Computed values

hexagonal Bi3 Pt2 in P6₃/mmc, no. 194 was studied in DFT-r2SCAN, where its G equals 22 GPa and its Young modulus equals 63 GPa.